formula, case, method, distance from As to Hf (the 2 nearest Hf among the neighbors of As and of its starting site) [Å], stretching force constant between As and Hf (the 2 nearest Hf among the neighbors of As and of its starting site) [eV/Å²], distance from As to Hf (the 3rd nearest Hf among the neighbors of As and of its starting site) [Å], stretching force constant between As and Hf (the 3rd nearest Hf among the neighbors of As and of its starting site) [eV/Å²], distance from As to O (the nearest O among the neighbors of As and of its starting site) [Å], stretching force constant between As and O (the nearest O among the neighbors of As and of its starting site) [eV/Å²]
monoclinic hafnium(IV) oxide, "As incorporated on the O sublattice, threefold O site, charge -1, As relaxed off the site", HSE06, 2.45, 12.2, 2.64, 5.1, 2.79, 3.9